Simulation summary

Task: estimate the r2SCAN + T-matrix and Boltzmann transport result for Nb on C's site in 3C-SiC in F-43m (charge +3, Nb relaxed off the site, like an interstitial beside a vacancy, no free-carrier scattering, 1e20 defects/cm³) (remark: this method missed its lab check on dopants that give free carriers; the defect's scattering is probably a little low).
Answer: average defect scattering rate of 2 THz phonons from the force-constant difference alone 0.55 ns⁻¹, average defect scattering rate of 3 THz phonons from the force-constant difference alone 3.4 ns⁻¹, average defect scattering rate of 4 THz phonons from the force-constant difference alone 16 ns⁻¹, average defect scattering rate of 6 THz phonons from the force-constant difference alone 290 ns⁻¹, average defect scattering rate of 8 THz phonons from the force-constant difference alone 220 ns⁻¹ and average defect scattering rate of 12 THz phonons from the force-constant difference alone 210 ns⁻¹